| Formula | Functional | Remark | Result |
|---|---|---|---|
| B2O3 (01−11) covered by Rh (001) | r2SCAN+rVV10 with HSE06 band edges | - | electron barrier 3.49 eV |
| AlGaN2 (10-10) covered by Y2Au | r2SCAN | - | interface energy -0.82 J/m² |
| CoAl (110)/Ca3PN (110) Schottky contact | r2SCAN+rVV10 with HSE06 band edges | this method failed a lab check: a barrier's change between two metals on one substrate | electron barrier 1.66 eV; hole barrier -0.04 eV |
| crystalline Cr3Pt/a-Al2O3 gate stack, interfacial oxygen 4.5 nm⁻² | r2SCAN | a learned potential made the glass; this method failed its lab check | effective work function 5.048 eV |
| Ir2P (111)/AgGaSe2 (110) Schottky contact | r2SCAN+rVV10 with HSE06 band edges | this method failed a lab check: a barrier's change between two metals on one substrate | electron barrier 0.41 eV; hole barrier 0.98 eV |
| Cu3Sn (100) deposited on FeSn2 (110) | r2SCAN+rVV10 | - | work of separation 1.60 J/m²; shortest distance across 2.61 Å; contact potential 0.23 eV |
| Au (111)/AlN (10-10) Schottky contact | r2SCAN+rVV10 with HSE06 band edges | this method failed a lab check: a barrier's change between two metals on one substrate | electron barrier 3.18 eV; hole barrier 2.46 eV |
| P-4m2 InGaAs2(100) [zincblende (110)] on P21/c XeF3(010) | r2SCAN+rVV10 | - | work of separation 1.78 J/m²; shortest distance across 1.78 Å; interface dipole -0.79 eV |
| AlP (001) covered by RhGe | r2SCAN with HSE06 band edges | this method failed a lab check: a barrier's change between two contacts on one III–V crystal; this method failed a lab check: a barrier's change between two nitrides or other such compounds on Si or Ge | electron barrier 0.76 eV; hole barrier 1.50 eV |
| diamond (111) covered by Gd | r2SCAN with HSE06 band edges | this method failed its lab check; 4f levels left out | electron barrier 3.94 eV; hole barrier 1.36 eV |
| Ti (0001) deposited on MgPSe3 (0001) | r2SCAN+rVV10 | - | shortest distance across 2.40 Å; interface dipole -0.96 eV |
| Cu2CdSnS4 (001) deposited on LaN (100) | r2SCAN+rVV10 | - | work of separation 1.28 J/m²; shortest distance across 1.93 Å; interface dipole 1.45 eV |